Calculated properties

Au3Sb2(010) surface (Ibam), 17.0 Å film by DFT-LDA (remark: doubtful: it includes the strain energy of another functional's geometry) -> specific surface energy 0.7 J m-2
LaNiAgSi2(100) surface (P4/nmm), 8.3 Å film by DFT-LDA (remark: doubtful: it includes the strain energy of another functional's geometry) -> specific surface energy 1.7 J m-2
Fe2Ir(001) surface (Cmcm), 10.1 Å film by r2SCAN meta-GGA (remark: not the ground state; doubtful: it includes the strain energy of another functional's geometry) -> specific surface energy 1.3 J m-2
LaScAgGa(110) surface (F-43m), 5.1 Å film by HISS (remark: doubtful: it includes the strain energy of another functional's geometry) -> specific surface energy 0.9 J m-2
Mo3N2(10-11) surface (R-3c), 6.2 Å film by HSE06 hybrid DFT (remark: doubtful: it includes the strain energy of another functional's geometry) -> specific surface energy 2.2 J m-2
Cd3S2Te(100) surface (Imm2), 8.5 Å film by DFT (PBEsol) -> specific surface energy 0.3 J m-2
CuSnSbSe3(001) surface (P2_1/m), 8.7 Å film by HISS (remark: doubtful: it includes the strain energy of another functional's geometry) -> specific surface energy 0.0 J m-2
LaSnO(100) surface (P4/nmm), 10.1 Å film by MACE-MPA-0 (machine-learned potential) -> specific surface energy 0.7 J m-2
ScAgSn(11-20) surface (P-6m2), 9.3 Å film by SCAN (remark: doubtful: it includes the strain energy of another functional's geometry) -> specific surface energy 1.2 J m-2
RhNi3(001) surface (Pmmn), 8.8 Å film by r2SCAN meta-GGA -> specific surface energy 2.2 J m-2
magnesium boron nitride(0001) surface (P6_3/m), 4.5 Å film by r²SCAN+D4 -> specific surface energy 0.9 J m-2
Hf2NiSi2(010) surface (C2/m), 3.8 Å film by r2SCAN meta-GGA -> specific surface energy 2.4 J m-2
Rb2ReBr6(110) surface (Fm-3m), 11.1 Å film by r2SCAN meta-GGA (remark: not the ground state) -> specific surface energy 0.1 J m-2
RbKSc2As2O(100) surface (I4mm), 10.8 Å film by DFT (PBEsol) -> specific surface energy 0.9 J m-2
YAlSi(110) surface (I4_1md), 5.7 Å film by DFT (PBEsol) -> specific surface energy 1.3 J m-2
Cu2HgGeSSe3(010) surface (Cm), 4.0 Å film by HSE06 hybrid DFT (remark: doubtful: it includes the strain energy of another functional's geometry) -> specific surface energy 0.3 J m-2
PtCuAl(11-20) surface (P-3m1), 8.5 Å film by DFT (PBEsol) -> specific surface energy 1.6 J m-2
SrTe (P63/mmc), (10-10) surface, 11.9 Å film by PET-OMAD-S+D3(BJ) (machine-learned potential) -> specific surface energy 0.7 J m-2
Au2Sb (P63/mmc), (11-20) surface, 6.2 Å film by MS-PBEl (remark: doubtful: it includes the strain energy of another functional's geometry) -> specific surface energy 0.7 J m-2
TiRuAgAl(100) surface (I-4m2), 7.5 Å film by BEEF-vdW (remark: doubtful: it includes the strain energy of another functional's geometry) -> specific surface energy 1.5 J m-2
Nb3Pd2 (I4/mmm), (101) surface, 8.3 Å film by r²SCAN+SOC (remark: doubtful: it includes the strain energy of another functional's geometry) -> specific surface energy 2.4 J m-2
L12 TiIr3 (Pm-3m), (311) surface, 6.9 Å film by HISS (remark: doubtful: it includes the strain energy of another functional's geometry) -> specific surface energy 3.6 J m-2
WMo3(110) surface (Fm-3m), 8.9 Å film by MACE-MPA-0 (machine-learned potential) -> specific surface energy 2.9 J m-2
Pt3Ag2 (R-3m), (0001) surface, 11.7 Å film by TM (remark: doubtful: it includes the strain energy of another functional's geometry) -> specific surface energy 1.7 J m-2